First-principles data

compound & space group & method & calculated energy gap [eV] \\
\hline
Si3Ge5 & No. 160 & mBEEF & 0.87 \\